monoclinic zirconia, C on the O site next to Sc on the Zr site, charge +1, spin 1, on the O site with 3 Zr at a mean 2.09 Å, about C1 symmetry, nucleus: Zr with 6 O at 2.10 to 2.23 Å and 1 C at 2.37 Å, 2.37 Å from the atom with the most spin
functional: DD-PBE0 on HSE06 geometries
remark: the isotropic part lacks core polarization
axial ⁹¹Zr hyperfine coupling b (A∥ = a + 2b): -6.03 MHz